Formula, Symmetry, Case, Functional, Remark, Result
FeAs2, Pnnm, "(101) surface, ending in As over Fe", r²SCAN, -, perpendicular relaxation of the outermost arsenic atoms away from the slab's central plane -0.08 Å
Ba₃Al₂Sn₂ intermetallic, Immm, "(011) facet, terminated by half a layer of Ba, with Ba and Sn beneath", r²SCAN, -, work function Φ 2.10 eV
Zr₄BN₃, Pm3̄m, dilute Nb on the Zr site, r²SCAN, with a chemical potential of -0.35 eV for the replaced atom, enthalpy of solution from the pure element 0.71 eV
AgIn₃As₂Se₂(001), P4̄m2, "terminated by half a layer of Ag, with Se beneath", r2SCAN+rVV10, -, specific surface energy 0.31 J m⁻²
CsBiGeS₄(010), P2₁/c, "terminated by half a layer of S, with half a layer of S, S, Bi, Ge, Cs₂S₂, Ge, Bi, S and 2 S beneath, from the bulk band edges", HSE, -, electron affinity χ 3.78 eV
SrSc₂F₈ (strontium scandium fluoride), C2/m, vacant Sc site, HSE, -, (+/2+) thermodynamic transition level above the valence band edge 1.00 eV; (+/2+) thermodynamic transition level below the conduction band edge 7.11 eV; (0/+) thermodynamic transition level above the valence band edge 1.24 eV; donor ionization energy (0/+) 6.87 eV; acceptor ionization energy (-/0) 1.51 eV; (-/0) thermodynamic transition level below the conduction band edge 6.60 eV
Mn5Si3-type Y₅Si₃(0001), -, "Y₃Si₃-terminated, with 2 Y beneath and, on the other side, terminated by 2 Y, with Y₃Si₃ beneath", r²SCAN, -, avg. surface energy γs 1.22 J m⁻²; isotropic part of the mean tensile surface stress 0.4 N/m
RbPaS₃ (rubidium protactinium sulfide), Pm3̄m, "Pa self-interstitial, at the defect's most favorable μ limit", r2SCAN+rVV10 with HSE06 band edges, further charges may be stable, midgap formation energy 2.23 eV
Cu2BeSnS4, I-42m, Sb on Sn's site, r2SCAN with HSE06 band edges, -, number of unpaired electrons in the +1 charge state 0.00; number of unpaired electrons in the 0 charge state 1; number of unpaired electrons in the -1 charge state 0.00
LaGaOS₂, Pbcm, "Mg on the Ga site, at the defect's most favorable μ limit", r2SCAN with HSE06 band edges, further charges may be stable, midgap formation energy 0.08 eV
Fe7Zn, I4/mmm, "(101) surface, ending in Zn over Fe", r²SCAN, -, work function Φ 4.52 eV
SrHfSi₃O₉, P6̄c2, "F on the O site, crystallographic site 12l, frac. coords. 0.09 0.39 0.12, growth regime where the defect forms most easily", r2SCAN with HSE06 band edges, -, "defect formation energy ΔHD,q (q = +1, EF = EV) -2.86 eV; defect formation energy ΔHD,q (q = -1, EF = EV) 7.44 eV"